PBEsol predicts that an ordered alloy with silicon at a site fraction x = 1/8 on the arsenic sublattice of GaAs in F-43m (charge-neutral Ga8As7Si cell with F-43m symmetry, sheared on the (111) plane in the [11-2] direction, remaining stresses relaxed to zero) (remark: not checked against measurements; earlier instabilities weren't tested) has an ideal shear strength (first maximum of the true stress) of 4.97 GPa, an engineering shear strain γm corresponding to the stress maximum of 29.8 % and a relative change in ideal shear strength τ_max vs. the pure host of -1.4 %.
optB88-vdW predicts that MoS2 in P63/mmc (2H polytype, in shear on (0001) along [1-100], other stresses relaxed) (remark: the same calculation in r2SCAN+rVV10 missed its lab check) has an ideal shear strength (first maximum of the true stress) of 0.48 GPa.
PBEsol gives PdSi in Pnma (MnP prototype, b < a < c setting, pure shear stress on (101) along [010], other strains free to relax) (remark: the same calculation in r2SCAN missed its lab check) an ideal shear strength (first maximum of the true stress) of 10.5 GPa.
RPBE gives Fe in Im-3m (pure shear stress on the (123) plane in the [-1-11] direction) (remark: the same calculation in PBEsol missed its lab check; functionals differ widely for this metal) an ideal shear strength (first maximum of the true stress) of 5.40 GPa.
r²SCAN+rVV10 gives HfS2 in P-3m1 (1T polytype, in shear on (0001) along [1-100], other stresses relaxed) (remark: this method missed its lab check; the indices depend on the axes' setting, which may be turned 180° about c from the usual one) an ideal shear strength (first maximum of the true stress) of 0.45 GPa and a τ_ideal/G of 0.043.
r2SCAN predicts that Ag in Fm-3m (in shear on (001) along [110], other stresses relaxed) (remark: this method missed its lab check; in r2SCAN an instability sets in before the peak) has an ideal shear strength (first maximum of the true stress) of 4.64 GPa and a τ_ideal/G of 0.112.
r2SCAN gives Al3Ir in P63/mmc (Na3As prototype, fully relaxed shear in the (01-10)[2-1-10] slip system) (remark: this method missed its lab check; the crystal gives way abruptly) an ideal shear strength (first maximum of the true stress) of 11.5 GPa.
RPBE gives TiBaO3 in P4mm (tetragonal perovskite, (011)[100] shear, other stresses relaxed) (remark: the same calculation in r2SCAN missed its lab check; in r2SCAN the structure is unstable, or nearly so, even before it's strained; the structure may change to another form before the highest stress; earlier instabilities weren't tested; the crystal gives way abruptly) an ideal shear strength (first maximum of the true stress) of 6.49 GPa.
HSE06 on r²SCAN geometries predicts that Ge3N4 in P63/m (β-Si3N4-type structure, in shear on (0001) along [-12-10], other stresses relaxed) (remark: the same calculation in r2SCAN missed its lab check) has a theoretical shear strength estimated at the r2SCAN peak-stress strain of 17.7 GPa.
PBEsol gives AlAs in F-43m ((111)[11-2] shear at a constant hydrostatic pressure of 4 GPa, other stress components relaxed, stress and strain relative to the hydrostatic state) (remark: not checked against measurements) an ideal shear strength (first maximum of the true stress) of 3.97 GPa and an engineering shear strain γm corresponding to the stress maximum of 28 %.
PBEsol gives BAs in F-43m (pure shear stress on the (110) plane in the [001] direction) (remark: the same calculation in r2SCAN missed its lab check) an ideal shear strength (first maximum of the true stress) of 31.1 GPa.
RPBE predicts that TaSi2 in P6222 (C40 structure, in shear on (11-20) along [0001], other stresses relaxed) (remark: the same calculation in r2SCAN missed its lab check) has an ideal shear strength (first maximum of the true stress) of 20.0 GPa.
r2SCAN predicts that an ordered alloy with silicon at a site fraction x = 1/16 on the germanium sublattice of Ge in Fd-3m (charge-neutral Ge15Si cell with F-43m symmetry, sheared on the (111) plane in the [11-2] direction, remaining stresses relaxed to zero) (remark: not checked against measurements; earlier instabilities weren't tested) has an ideal shear strength (first maximum of the true stress) of 6.40 GPa, an engineering shear strain γm corresponding to the stress maximum of 28 % and a relative change in ideal shear strength τ_max vs. the pure host of 3.4 %.
r2SCAN gives an ordered alloy with boron at a site fraction x = 1/4 on the aluminum sublattice of AlN in P63mc (wurtzite-type Al3BN4, charge-neutral Cm cell, B ordered in full (0001) layers, (10-10)[-12-10] shear with the remaining stresses relaxed to zero) (remark: not checked against measurements; the cell distorts with no load, and only one orientation of that was followed; B has broken a bond, so the cell is no longer wurtzite; earlier instabilities weren't tested) an ideal shear strength (first maximum of the true stress) of 12.3 GPa, an engineering shear strain γm corresponding to the stress maximum of 21 % and a relative change in ideal shear strength τ_max vs. the pure host of -38.0 %.
r2SCAN predicts that an ordered alloy with aluminum at a site fraction x = 1/8 on the indium sublattice of InP in F-43m (charge-neutral In7AlP8 cell with F-43m symmetry, sheared on the (111) plane in the [11-2] direction, remaining stresses relaxed to zero) (remark: not checked against measurements; earlier instabilities weren't tested) has an ideal shear strength (first maximum of the true stress) of 4.99 GPa, an engineering shear strain γm corresponding to the stress maximum of 38.5 % and a relative change in ideal shear strength τ_max vs. the pure host of 5.0 %.
PBEsol gives Sn5Cu6 in C2/c (η′-phase structure, axes b < c < a, β = 98°, in shear on (110) along [-110], other stresses relaxed) (remark: the same calculation in r2SCAN missed its lab check; earlier instabilities weren't tested) an ideal shear strength (first maximum of the true stress) of 6.21 GPa.